DFT results

slab model of the monoclinic ZrO2 (111) surface (P21/c, free-standing, 2 cation layers), in-plane lattice constants optimized, areas taken before relaxation, unpassivated | r²SCAN+rVV10 (remark: not checked against measurements; the film left that phase as it relaxed, and what it became depends on the search) | cation layer 1–2 spacing (surface layer = 1, avg. of both sides) 3.063 angstrom
gas-phase reaction RuOF → RuO + F | a collision-limit estimate on CCSD(T)//PBE0-D3(BJ) with Lindemann falloff (remark: not checked against measurements; the program warned about an electronic state; a ground state's spin is unsure; a large T1 diagnostic; spin-orbit coupling is treated only roughly; the products need a change of spin) | log10(k_max / s⁻¹) at 300 °C in 100 Pa N2, with k_max an upper bound on the rate constant -32.4
aluminum (111) surface, bare before adsorption, with 14.5 × 10¹⁴ S atoms/cm² adsorbed, reaction S(g) → S(surface), simulation cell with a 0.83 nm² cross-section parallel to the surface | r²SCAN+rVV10 (remark: this method missed its lab check; a rebuilt layer, which a real surface needn't reach) | mean reaction energy between zero coverage and this coverage -5.06 eV
polar orthorhombic (Pca21) ZrO2 with Ti on 18.8% of the cation sites, stress-free, one quasi-random Zr26Ti6O64 cell, single domain, axis 1 the long one and 3 along the polarization as counted from fluorite | r²SCAN (remark: not checked against measurements; functionals disagree widely) | piezoelectric constant e33 -2.42 C m⁻²
P-doped amorphous SiO2 (PSG) with eight Si atoms for every P atom (simulation cell Si32P4O74), reaction P-O + H2 → P-H + H-O of one molecule with one P-O bond, at one 1.58 Å bond picked for a low transition state, with the attacked P bonded to 4 O, and the leaving O to 1 P and 1 Si at an angle of 143° to the bond, at the transition state | r²SCAN+rVV10 (remark: the glass is a bond-switching model; the highest of 2 saddles; the H passes by way of another atom; a higher saddle may lie on the way) | net Bader charge of the phosphorus atom under attack 3.68 e | net atomic charge of the leaving O from Bader analysis -1.60 e | q_Bader(attacking H of the molecule) -0.47 e | q_Bader(transferred H) 0.49 e
amorphous Si3N4 film surface with NH2 and NH site densities of 4.3 and 4.3 nm⁻², respectively, reaction N-H* + Hf(NMe2)4 → N-Hf(NMe2)3* + HNMe2 (Hf(NMe2)4 = tetrakis(dimethylamido)hafnium) at a full inhibitor layer of trichloro(propyl)silane (bound by Si(nPr)Cl3 + H* → SiC3H7Cl2* + HCl; 2.6 per nm²), less one molecule per cell,, cell footprint 1.16 nm² | rev-vdW-DF2//r²SCAN+rVV10 (remark: not checked against measurements; its edge-sharing tetrahedra may be unusually reactive; one patch of a glass that a learned potential made; the slab has a lower form) | transition-state energy relative to the separated reactants 0.75 eV | activation barrier from the adsorbed state 1.31 eV | transition-state destabilization by the inhibitor (positive if raised), inhibited minus uninhibited surface at their respective best sites 1.38 eV | E(adsorbed products) − E(separated reactants) 0.50 eV | reaction energy including product desorption, relative to the separated reactants 0.34 eV
amorphous InGaZnO4 (cooled at 270 K/ps), Zn atom (bonded to 4 O; 2.44 Å from the defect) at interstitial H (charge -1; as a hydroxyl; nearest metals Zn at 2.4 Å, Zn at 2.4 Å, In at 2.5 Å, Ga at 2.6 Å and In at 2.6 Å) | r²SCAN (remark: not checked against measurements; a learned potential made the glass; metals trap two of the electrons, and in HSE06 such forms are almost never as stable as charge +1; without the cell's charged background, about 0.2 eV higher per unit of positive charge; with the core hole its sign may differ) | initial-state Zn 1s binding energy relative to the average for zinc in the defect-free film 0.38 eV | initial-state ΔBE(Zn 1s) vs. the same atom without the defect 0.34 eV
the gas-phase dissociation SiHMe(OEt)2 → SiHMe(OEt) + OEt | ωB97M-V//ωB97X-D3(BJ) (remark: not checked against measurements; a structure keeps a stray imaginary mode) | energy required to break the bond at T = 0 K 5.10 eV
Al(Me-amd)(CH3) adsorbed on Al-terminated θ-CuAl2(001), Me-amd: N,N'-dimethylacetamidinate | rev-vdW-DF2 | shortest bond from adsorbate Al to surface Al 2.61 angstrom | d(N_ads–Al_surf), shortest 1.97 angstrom | d(C_ads–Al_surf), shortest 2.11 angstrom | r(Al–C) within the adsorbate 1.97 angstrom | r(Al–N) within the adsorbate 1.98 angstrom | longest C–N bond in the adsorbed species 1.54 angstrom
reaction Co(acac)3* + H* → Co(acac)2* + Hacac* on Al/Co-terminated CoAl(110), Hacac: acetylacetone (enol), acac: acetylacetonate | RPBE//rev-vdW-DF2 (remark: a lower minimum lies just before the saddle; DFT didn't follow the whole path) | ΔE‡ from the separately adsorbed reactants 1.33 eV
OH⁻-mediated Hf–O bond scission in the HfO2 model cluster Hf(OH)3-OHf(OH)3 in water, no further explicit waters, etchant at 1 mol/L, hydrolysis | LC-ωPBE-D3(BJ)/SMD//B3LYP-D4 (remark: this method missed its lab check; includes the metal's uptake of water; the metal may hold too few waters; with so few waters the separated reactants lie too high, so the etchant seems too reactive; forms with a further bridge, which can be much lower, were left out) | G(reactant complex) − G(separated reactants) at 25 °C -92.5 kJ mol⁻¹ | activation free energy ΔG‡ for breaking the Hf-O bond at 25 °C (referenced to infinitely separated reactants) 7.7 kJ mol⁻¹ | Gibbs free energy of the product complex relative to the separated reactants at 25 °C 3.3 kJ mol⁻¹
hexagonal Ti5Si3 | PBEsol + Boltzmann transport (remark: the same calculation in r2SCAN missed its lab check) | a-axis phonon-limited resistivity at 295 K 58.6 micro-ohm cm | phonon-limited electrical resistivity along c at 295 K 28.8 micro-ohm cm | orientationally averaged phonon-limited resistivity at 295 K 43.6 micro-ohm cm
pair of neutral Ar and Pt atoms in vacuum, lowest-energy state found, ratio of the interatomic potential to the unscreened nuclear repulsion | scalar-relativistic r²SCAN (remark: not checked against measurements; lacks spin-orbit coupling, which matters here) | screening function at an interatomic distance of 1 Å 0.00700 | screening function at an interatomic distance of 1.1 Å 0.00486 | screening function at an interatomic distance of 1.2 Å 0.00337 | screening function at an interatomic distance of 1.3 Å 0.00232 | screening function at an interatomic distance of 1.4 Å 0.00157 | screening function at an interatomic distance of 1.5 Å 0.00104
non-crystalline In–Ga–Zn oxide with [In]:[Ga]:[Zn] = 5:1:6, Zn atom (bonded to 4 O; 3.77 Å from the defect) at an O vacancy holding one H (charge +1; as H on metal; the missing O was bonded to 2 In and 2 Zn; nearest metals Zn at 1.9 Å, In at 2.0 Å, In at 2.2 Å, Zn at 2.4 Å and Zn at 3.0 Å) | r²SCAN (remark: not checked against measurements; a learned potential made the glass; without the cell's charged background, about 0.2 eV higher per unit of positive charge; with the core hole its sign may differ) | initial-state Zn 1s binding energy relative to the average for zinc in the defect-free film -0.63 eV | initial-state ΔBE(Zn 1s) vs. the same atom without the defect 0.05 eV
gaseous WEtCl4, name: tetrachloro(ethyl)tungsten | ωB97M-V//ωB97X-D3(BJ) (remark: not checked against measurements) | electron affinity (adiabatic) 3.07 eV
monoclinic HfO2(-111) ALD starting surface with 2.3 terminal hydroxyls and 2.3 bridging hydroxyls (OH) per nm², reaction O-H* + (O)2Hf(C5H5)(NMe2)* → (O)3Hf(C5H5)* + HNMe2 (later ligand exchange; following O-H* + HfCp(NMe2)3 → O-Hf(C5H5)(NMe2)2* + HNMe2 and then O-H* + O-Hf(C5H5)(NMe2)2* → (O)2Hf(C5H5)(NMe2)* + HNMe2; the grafted Hf is bonded to three O of the surface), cell cross-section 1.31 nm² parallel to the surface | ωB97M-V//r²SCAN+rVV10 (remark: not checked against measurements) | ΔE to the non-interacting products (reaction energy) 1.62 eV | ΔE_rxn (adsorbed products, before desorption) 0.19 eV | energy required to desorb the gaseous product 1.42 eV
gaseous MoO2(NEt2), name: (diethylamido)dioxomolybdenum | binary-encounter-Bethe (BEB) theory on Hartree-Fock orbitals with an ωB97M-V threshold (remark: not checked against measurements; Hartree-Fock's electronic state may differ from DFT's) | electron collisional ionisation rate coefficient in a Maxwellian plasma with kT_e = 2 eV 3.1e-16 m³/s | electron collisional ionisation rate coefficient in a Maxwellian plasma with kT_e = 3 eV 2.6e-15 m³/s | electron collisional ionisation rate coefficient in a Maxwellian plasma with kT_e = 5 eV 1.9e-14 m³/s | electron collisional ionisation rate coefficient in a Maxwellian plasma with kT_e = 10 eV 1.1e-13 m³/s
SiO2 on the polar faces of 4H-SiC, C atom (bonded to 4 Si at 1.79 to 1.86 Å; 2.7 Å from the defect's centre; 1.6 Å into the 4H-SiC from the interface at the Si face (0001) of 4H-SiC) at interstitial H (charge 0; spin moment 1 μB; 0.6 Å into the amorphous SiO2 from the interface at the Si face (0001) of 4H-SiC) in a stack | HSE06 ΔSCF (remark: atoms' shifts narrowly missed their lab check; one small model of the interface; the mean of any spin-split line) | C 1s core-level shift (CLS) referenced to the same atom in the defect-free cell 0.65 eV
single W adatom on Mo(110) with Co in a quarter of its top layer | PBEsol (remark: not checked against measurements; the added element's arrangement is assumed) | adatom migration barrier for hopping in the most favourable direction 1.477 eV | surface exchange barrier 0.945 eV
clean Si(001)-(2×1) surface, band of the scissor of SiH2 bonded to C and Si (one mode per cell) at the reacting site after the step SiH3CH3(g) → SiH2CH3* + H* (at the two atoms of one dimer (bare Si and bare Si)), cell covering 2.4 square nanometres | PBEsol (remark: not checked against measurements; the product may have lower forms; rough, from few k-points) | absolute IR intensity A per cell (E ∥ surface, both directions summed) 87 km/mol
AlMe3 adsorbed on amorphous Al2O3 with 7.2 F per nm², coverage 0.90 per nm², intact | HSE06-D3//r²SCAN+rVV10 (remark: not checked against measurements; partly dissociated, with a bond stretched by over 18%; one small patch, and a learned potential made the glass; the surface is metastable, as it has a lower form; at best metastable, as a reacted form is lower in r2SCAN+rVV10; a bond of the surface opens) | adsorption energy referenced to half a gas-phase Al2Me6 dimer -0.95 eV
aqueous cleavage of the Ge-Ge bond of GeH2(GeH3)-GeH3 (a cluster model of germanium) by acid hydrolysis with H3O⁺, 3 further explicit waters, etchant at 1 mol/L, an alternative to the lowest path found, dissociative path | ωB97M-V/C-PCM//B3LYP-D4 (remark: this method missed its lab check; rough, as a constrained structure stands in for a saddle; ωB97M-V's barriers for Ge and SiGe are far above those from measured etch rates) | activation free energy at 25 °C (largest rise from the reactants or any earlier minimum) 218.1 kJ mol⁻¹
CO/Pt(111) adsorption system | rev-vdW-DF2 (remark: this method missed its lab check on binding energies) | harmonic Gibbs free energy of adsorption at 10 Pa and 200 °C -0.74 eV | harmonic Gibbs free energy of adsorption at 10 Pa and 300 °C -0.50 eV | harmonic Gibbs free energy of adsorption at 10 Pa and 400 °C -0.26 eV
Co [P63/mmc], B migration by the interstitial mechanism, ferromagnetic, at the highest saddle for diffusion in three dimensions, B next to 3 Co | RPBE (remark: rough, from a coarse k-mesh) | relaxation volume 9.3 Å^3
gaseous SnH2(SiH3), name: dihydrido(silyl)tin | binary-encounter-Bethe (BEB) theory on Hartree-Fock orbitals with an ωB97M-V threshold (remark: not checked against measurements) | total electron impact ionisation cross-section at 50 eV 9.75 Å² | total electron impact ionisation cross-section at 70 eV 9.54 Å² | total electron impact ionisation cross-section at 100 eV 8.65 Å² | total electron impact ionisation cross-section at 200 eV 6.21 Å² | total electron impact ionisation cross-section at 500 eV 3.37 Å² | total electron impact ionisation cross-section at 1000 eV 1.98 Å²
low-k organosilicate glass (SiCOH) with a 2:3 CH3:Si ratio (Si27C18O45H54 supercell), reaction Si-CH3 + H2O → Si-OH + CH4 of one molecule with one Si-CH3 bond, bond with the minimum transition-state energy among those sampled | PBE0-D3(BJ) on r²SCAN+rVV10 geometries (remark: barely checked against measurements; the glass is a bond-switching model; probably about 0.2 eV too low, to judge by coupled cluster on molecules) | activation barrier ΔE‡ referenced to the molecule's most stable precursor state at the bond 2.03 eV
perovskite polymorph of SrTiO3, (110) film, biaxial ε∥ = 0%, SG Cm, pc axes a ≤ b | LDA (remark: not checked against measurements; functionals disagree on how polar it is; the cell is polar, so this may be a frozen ferroelectric's response; its symmetry isn't settled; omits the quantum motion that keeps real SrTiO3 non-polar) | P_ion (formal charges) 1.0 μC cm⁻²
α-cristobalite SiO2(101) surface with 4.9 single silanol groups per nm², C atom (in C10H12HfLaO3; bonded to H, 2 C and La; one of 10 alike) of the adsorbed product of the step Hf-O-H* + LaCp3 → Hf-O-La(C5H5)2* + CpH (earlier: HfCl4 binds at O-H and loses Cl as HCl, then H2O replaces the grafted group's Cl with OH, releasing HCl (three times)), at a coverage of 0.61/nm² | PBEsol ΔSCF on r²SCAN+rVV10 geometries (remark: its lab check passed, but had no case like this; the product may have lower forms; less sure, as electrons probably drifted into a level that the hole pulls down) | BE(C 1s) relative to E_vac of the surface prior to adsorption (single-line experimental calibration) 289.78 eV
gaseous Mo(CO)4(PMe3), name: tetracarbonyl(trimethylphosphine)molybdenum | ωB97X-D3(BJ) | maximum C–Mo–P valence angle 178 °
trigonal Pt2Al3 [P-3m1, No. 164], off-center O on the Pt site | r²SCAN | defect relaxation volume (180-site supercell) -1.2 Å^3 | distance from the point-defect atom to the closest aluminum atom 1.78 angstrom | off-center displacement of the O defect atom 1.19 angstrom | Bader net charge of the oxygen atom forming the defect -1.81 e
interstitial H near the Si3N4/Al0.25Ga0.75N interfaces on both polar faces, 3.6 Å into the Al0.25Ga0.75N from interface 1, the metal face, (0001), of Al0.25Ga0.75N against Si3N4, bonded to 1 N at charge +1, bonded to 1 Al + 2 Ga at charge -1 | HSE06 (remark: one site in one model; a metastable level; the H stays a proton, with its electrons on the stack's own atoms; this method missed its lab check; includes rebonding) | position of the vertical 0 → +1 level above the top of the valence band of Al0.25Ga0.75N 2.40 eV | reorganization energy in the final charge state, q = 0 → +1 1.03 eV | ΔQ = (Σ mi ΔR_i²)^½ between charge states +1 and 0 2.6 amu^½ Å
the gas-phase dissociation NbCl5(CO) → NbCl4(CO) + Cl | ωB97M-V//ωB97X-D3(BJ) (remark: not checked against measurements) | energy required to break the bond at T = 0 K 2.69 eV